First-principles data

crystal & system & method & result \\
\hline
gaseous Si(NMe2)2(OH) & name: bis(dimethylamido)(hydroxo)silicon & ωB97X-D3(BJ) & highest dimethylamido-group spin population (Hirshfeld) 0.13; Hirshfeld spin population of the OH ligand 0.10 \\
gaseous Hf(NMe2)2(OH)2⁺ & doublet, cation of: bis(dimethylamido)dihydroxohafnium & ωB97X-D3(BJ) & highest dimethylamido-group spin population (Hirshfeld) 0.83; Hirshfeld spin population on each OH ligand 0.00 \\